Task: estimate the r²SCAN+rVV10 result for InVO4(010) [Cmcm]/TiO2(110) [P42/mnm].
Answer: ideal work of separation 0.665 J/m^2, closest atomic contact across the interface 2.04 Å and interface dipole 0.191 eV

Q: What does r²SCAN+rVV10 give for Ir(100) [Fm-3m]/ZrAl3(001) [I4/mmm], fit 2?
A: The ideal work of separation is 7.02 J/m^2, the closest atomic contact across the interface is 2.46 Å and the work function difference (Ir minus ZrAl3) is 1.45 eV.

Task: estimate the r²SCAN+rVV10 result for Ti5Si3(10-10) [P63/mcm]/Ni2Si(001) [Pnma].
Answer: ideal work of separation 4.71 J/m^2, closest atomic contact across the interface 2.29 Å and work function difference (Ti5Si3 minus Ni2Si) -0.774 eV

Q: What does r²SCAN+rVV10 give for MoS2(0001) [P63/mmc]/Y6WO12(11-20) [R-3]?
A: The ideal work of separation is 0.457 J/m^2, the closest atomic contact across the interface is 2.93 Å and the interface dipole is 0.537 eV.

Q: What does r²SCAN+rVV10 give for Fm-3m CsF(100) on Pm-3m Mg3NF3(100)?
A: The ideal work of separation is 1.46 J/m^2, the closest atomic contact across the interface is 1.97 Å and the interface dipole is -1.58 eV.

Q: What does r²SCAN+rVV10 give for MoTe2(001) [P21/m]/YH2(111) [Fm-3m]?
A: The ideal work of separation is 1.50 J/m^2, the closest atomic contact across the interface is 2.93 Å and the work function difference (MoTe2 minus YH2) is 1.84 eV.

Q: What does r²SCAN+rVV10 give for ZrRu(110) [Pm-3m]/RuO2(110) [P42/mnm]?
A: The ideal work of separation is 4.41 J/m^2, the closest atomic contact across the interface is 1.93 Å and the work function difference (ZrRu minus RuO2) is -1.13 eV.

Task: estimate the r²SCAN+rVV10 result for P63/mmc Mg(0001) on Pm-3n V3Ge(111).
Answer: ideal work of separation 2.27 J/m^2, closest atomic contact across the interface 2.73 Å and work function difference (Mg minus V3Ge) -0.0405 eV

Q: What does r²SCAN+rVV10 give for GeO2(100) [P42/mnm]/LiTaO3(11-20) [R3c]?
A: The ideal work of separation is 2.63 J/m^2, the closest atomic contact across the interface is 1.80 Å and the interface dipole is 1.34 eV.

Task: estimate the r²SCAN+rVV10 result for RbI(100) [Fm-3m]/La2SiO5(100) [P21/c].
Answer: ideal work of separation 0.661 J/m^2, closest atomic contact across the interface 2.87 Å and interface dipole 0.558 eV

Q: What does r²SCAN+rVV10 give for Fm-3m LiI(100) on Fm-3m SrS(100)?
A: The ideal work of separation is 0.667 J/m^2, the closest atomic contact across the interface is 2.56 Å and the interface dipole is 1.74 eV.

Task: estimate the r²SCAN+rVV10 result for SrO(100) [Fm-3m]/Hf2N2S(01-11) [P-3m1].
Answer: ideal work of separation 0.912 J/m^2, closest atomic contact across the interface 2.12 Å and interface dipole -2.17 eV